Simulation summary

| formula | space group | system | theory | computed energy band gap [eV] | experiment |
|---|---|---|---|---|---|
| CaCu₂SiS₄ | I4̄2m, no. 121 | - | RS-DDH | 3.2 | - |
| Ca₂CdBi₂ | Cmc2₁, no. 36 | using the Sr₂CdBi₂ cell parameters | TASK | 0.9 | - |
| ScCd₃AlO₆ | R3m, no. 160 | under 16 GPa | r²SCANh | 1.7 | - |
| Y₂Pt₃Si | R3̄m, no. 166 | using the Y₂Rh₃Si cell parameters | HSE06 | 0.0 | - |
| Sr₃BPO₃ | P6₃/mmc, no. 194 | - | mTASK | 4.2 | - |
| Si2N2O | Cc | - | DD-r²SCANH | 8.1 | - |
| bismuth(III) arsenate (BiAsO₄) | Pbcn, no. 60 | - | r2SCAN | 3.5 | - |
| RuW₃CN₃ | P6̄m2, no. 187 | using the NbW₃CN₃ cell parameters | HSE12 | 0.0 | - |
| Sn₃Ge₃Si₂ | P3m1, no. 156 | - | HSE06 | 0.0 | - |
| chalcopyrite silver gallium ditelluride | - | applied [100]–[001] shear of +2.4% | DD-RSH-CAM | 1.3 | unstrained AgGaTe2 (chalcopyrite, I-42d): band gap 1.35 eV |
| Mg₂RuIn₂Ga | C2/m, no. 12 | - | PBEsol | 0.0 | - |
| gamma-lead tetragermanate | - | - | DD-PBE0 | 6.2 | - |
| In₅GaSb₆ | P3m1, no. 156 | - | B3PW91 | 0.4 | - |
| Nb₂WTiC₄ | P3m1, no. 156 | - | LDA | 0.0 | - |
| Li2ZnBr2Cl2 | Cmm2 | - | DD-r²SCANH+SOC | 7.1 | - |
| Cs₂NaRhCl₆ | P3̄m1, no. 164 | - | HSE06 | 3.5 | - |